[r²SCAN] NbW2B4 (Immm): lightness (L*) = 86, a* value = -2, b* value = 7, chroma C* = 8
[r²SCAN] ordered CaIn₀.₅Ga₀.₅ (Fm-3m): dNN(Ca–Ga) = 3.25 Å, dNN(Ca–In) = 3.25 Å
[r²SCAN] ordered LaGa₁.₅Al₁.₅ (P-6m2): G = 45.0 GPa, modulus of elasticity in tension = 111 GPa, Poisson's ratio (μ) = 0.23, volumetric mass density = 5.38 g/cm3, bulk modulus = 67.4 GPa, AU = 0.69
[r²SCAN+rVV10] BaLa2O2 (I4/mmm): resistivity × MFP, worst axis = 349 ×10⁻¹⁶ Ω m²
[r²SCAN+rVV10] CeTe (Pm-3m): density of states at the Fermi level with spin-orbit coupling = 0.74 per eV per atom
[r²SCAN+rVV10] C₃₂H₂₈N₂S₄ (P-1): mean Bader atomic volume of carbon = 10.5 Å³, mean Bader atomic volume of hydrogen = 6.3 Å³, mean Bader atomic volume of nitrogen = 13.9 Å³, mean Bader atomic volume of sulfur = 25.4 Å³
[r²SCAN+rVV10] C4H12CaO10 (P-1): elastic stiffness constant C11 = 62.4 GPa, elastic stiffness constant C12 = 20.8 GPa, elastic stiffness constant C13 = 29.0 GPa, elastic stiffness constant C22 = 55.6 GPa, elastic stiffness constant C23 = 36.7 GPa, elastic stiffness constant C33 = 77.1 GPa
[r²SCAN] B2 HfPd: spectral reflectance R(λ) at 450 nm = 27 %, spectral reflectance R(λ) at 550 nm = 60 %, spectral reflectance R(λ) at 633 nm = 67 %, spectral reflectance R(λ) at 650 nm = 68 %
[r²SCAN] Sc₄Rh₃Pt (R-3m): abs. cross section per particle volume (small sphere in water, 400–700 nm) = 23 μm²/μm³, abs. cross section per particle volume (small sphere in water, 700–1350 nm) = 6.7 μm²/μm³
[r²SCAN] K₂U₂MoO₁₀ (P2₁/c): K 3p electron count per atom (filled states) = 6.0, occupied K 3p band center relative to the valence band maximum = -11.81 eV, U 6d electron count per atom (filled states) = 1.7, occupied U 6d band center relative to the valence band maximum = -3.48 eV, U 5f electron count per atom (filled states) = 2.6, occupied U 5f band center relative to the valence band maximum = -2.01 eV
[r²SCAN] HfNi₆Ga (P4/mmm): calculated band gap including spin-orbit coupling = 0.00 eV
[r²SCAN] ScTi₂Nb (P4/mmm) (remark: metallic, and in good metals electrons carry most of the heat): K/μ = 3.05, longitudinal sound velocity = 5.07 km s⁻¹, shear-wave speed cs = 2.42 km s⁻¹, mean sound velocity vm = 2.73 km s⁻¹, Debye temperature = 302 K, minimum lattice thermal conductivity = 0.76 W/(m K)
[r²SCAN] PdAu5 (Cmmm): volume = 17 A^3/atom
[r²SCAN shifted to the HSE06 gap] Li2CeSmSe4 (P2/m) (remark: 4f levels left out): calculated absorption edge offset above Eg = 0.31 eV, threshold energy for direct absorption of 10 per micrometer = 4.44 eV, direct optical absorption coefficient α at λ = 589 nm = 0.00 per μm, ideal PCE at 0.5 μm absorber thickness (direct transitions only) = 7.7 %
[HSE] K2AgPaSe4 (P2/m): calculated band-gap energy = 1.6 eV
[r²SCAN] Ca3TaNb3N8 (R-3m): G = 134 GPa, modulus of elasticity in tension = 324 GPa, Poisson's ratio (μ) = 0.21, volumetric mass density = 6.03 g/cm3, bulk modulus = 183 GPa, AU = 0.25
[r²SCAN] Mn₂Co₂IrPtAl₂ (P-4m2): dNN(Co–Al) = 2.55 Å, dNN(Mn–Co) = 2.55 Å, dNN(Mn–Ir) = 2.55 Å, dNN(Pt–Al) = 2.57 Å
[r²SCAN] Mg5Ga2Bi (I4/mcm): free-carrier plasma energy without interband screening = 4.16 eV, lowest bare plasma energy over all polarisations = 3.52 eV, lowest plasmon frequency = 12.84 eV, plasmonic quality factor −ε1/ε2 at 633 nm = 0.11, solar absorptance of an opaque sample = 35 %, luminous transmittance T_lum for a 10 nm thin film = 16 %
[r²SCAN+U] Tl₂PuO₂Cl₄ (C2/m): mean Bader atomic volume of thallium = 31.2 Å³, mean Bader atomic volume of plutonium = 15.8 Å³, mean Bader atomic volume of oxygen = 17.5 Å³, mean Bader atomic volume of chlorine = 30.3 Å³
[r²SCAN] Ba₂In₃Sn (Cm): mean Bader atomic volume of barium = 30.4 Å³, mean Bader atomic volume of indium = 33.4 Å³, mean Bader atomic volume of tin = 38.9 Å³
[r²SCAN] CuPSe₃ (P4₂/mnm): me* = 2.30 m0
[r²SCAN+U] Sr₂YCu₂MnO₇ (Ima2): Cu-site Vzz = -9.71 ×10²¹ V/m², Cu quadrupolar asymmetry parameter ηQ = 0.00, Cu quadrupolar coupling constant CQ (absolute value) = 51.7 MHz, highest-frequency Cu NQR line = 25.8 MHz, Mn-site Vzz = -4.85 ×10²¹ V/m², Mn quadrupolar asymmetry parameter ηQ = 0.50
[r²SCAN] K₂IrTa₃O₁₂ (R-3m): net magnetization = 0.084 T, spin polarisation P(EF) = 100 %
[r²SCAN] BaMg₃Sn₂ (C2/m): average imaginary part of the interband relative permittivity (800–2500 nm) = 19